Calculated properties

clean Ge(111)-(2×2) with adatoms, reaction Al(CH3)3(g) → Al(CH3)2* + CH3* (dissociative adsorption; Al(CH3)2 goes to the Ge rest atom and CH3 to the Ge adatom) at an adatom and the nearest rest atom (bare Ge and bare Ge), 1.66 nm² cell by rev-vdW-DF2//r2SCAN+rVV10 (remark: r2SCAN+rVV10 missed its lab check on barriers) → E_a (relative to the adsorbed state) 0.42 eV, saddle-point energy relative to the separated reactants -0.38 eV, reverse activation energy 0.52 eV
Si0.5Ge0.5(100)-(2×1), with one H on each dimer atom, etch step (*Ge)(*Si)(*SiH)Ge(OH) + H2O(g) → (*Ge)(*Si)Ge(OH)2 + *SiH2 (H2O breaking the Ge-Si dimer bond), at the Ge that starts bonded to O at 1.81, Si at 2.40, Si at 2.48 and Ge at 2.45 Å, whose 2.48 Å bond breaks, 1.22 nm² cell by HSE06-D3(BJ)//r2SCAN+rVV10 with a ωB97M-V cluster correction (remark: r2SCAN+rVV10 missed its lab check on barriers; one random arrangement of the alloy) → forward barrier from the adsorbed state 1.49 eV, relative TS energy (separated reactants = 0) 1.03 eV, reverse activation energy 1.44 eV
α-cristobalite SiO2(101) surface with 4.9 single silanols/nm², etch step (*CH2)SiF2(CH3) + HF(g) + NH3(g) → *CH3 + NH3(g) + SiF3(CH3)(g) (HF breaking the last Si-C back bond, with NH3 as the proton's relay), 1.63 nm² cell by HSE06-D3(BJ)//r2SCAN+rVV10 with a CCSD(T) cluster correction (remark: r2SCAN+rVV10 missed its lab check on barriers; a higher saddle may lie on the way; a proton is already shared or passed in the adsorbed state; the saddle covers only a later part of the step) → forward barrier from the adsorbed state 1.79 eV
Si(111) surface covered with adsorbed hydrogen, reaction GeH3(g) + H* → GeH4(g) (abstraction by a radical) at a surface Si atom, 1.15 nm² cell by rev-vdW-DF2//r2SCAN+rVV10 (remark: r2SCAN+rVV10 missed its lab check on barriers; a barrierless path may exist) → E_a (relative to the adsorbed state) 0.03 eV, saddle-point energy relative to the separated reactants -0.18 eV, activation energy of the reverse reaction starting from the adsorbed products 0.24 eV, ΔE‡_overall, largest rise from any state to a subsequent one, desorption step included 0.17 eV
monoclinic HfO2(-111) with hydroxyl coverages of 2.3 OH/nm² (terminal) and 2.3 OH/nm² (bridging), reaction O-H* + MoCl5 → O-MoCl4* + HCl (first ligand exchange), 1.31 nm² cell by r2SCAN+rVV10 (remark: this method missed its lab check on barriers; a higher saddle may lie on the way; a lower path may exist; other bonds change too) → E_a (relative to the adsorbed state) 1.33 eV
NH2/NH-terminated a-Si3N4 (4.3 NH2 nm⁻², 4.3 NH nm⁻²), etch step (*N)SiF3 + HF(g) → *NH + SiF4(g) (HF breaking the last Si-N back bond, with a neighbouring group of the surface as the proton's relay; once the site has reacted with 2 HF), at the Si that starts bonded to F at 1.58, F at 1.58, F at 1.58 and N at 1.67 Å, whose 1.67 Å bond breaks, 1.16 nm² cell by r2SCAN+rVV10 (remark: this method missed its lab check on barriers; a higher saddle may lie on the way; its edge-sharing tetrahedra may be unusually reactive; one patch of a glass that a learned potential made; one site of one small amorphous model; the surface is metastable, as it has a lower form) → energy barrier measured from an intermediate state 2.58 eV, relative TS energy (separated reactants = 0) 1.54 eV
m-ZrO2(001), clean surface, etch step CHF3(g) → CF2 (near the surface, with no covalent bond to it) + F (on 2 Zr) + H (on 1 O) (CHF3 breaking its C-F bond), 1.07 nm² cell by rev-vdW-DF2//r2SCAN+rVV10 (remark: not checked against measurements; other bonds change too; the surface is metastable, as it has a lower form) → activation energy E_a, referenced to the adsorbed state 0.71 eV, transition-state energy vs. reactants at infinite separation 0.25 eV, reverse activation energy 0.44 eV, effective barrier, defined as the largest rise from any state to a later state 0.71 eV